Calculated properties

WC gives LaLuCu2O6 in R32 (at 4 GPa) a calculated band gap of 0.00 eV.

r2SCAN gives SnInAl2Cu2Sc2 in Cmmm ((100) biaxial strain, ε = +2.25%) a longest distance from Sc to its first shell of neighbours of 3.005 Å and a strain normal to the (100) plane of -1.760 %.

PBEsol+DMFT predicts that Sc3RhIr2Ge3 in Amm2 has a calculated band gap of 0.00 eV.

LDA gives BaYAg4 in F-43m (remark: doubtful: it includes the strain energy of another functional's geometry) a formation energy of -0.08 eV/atom.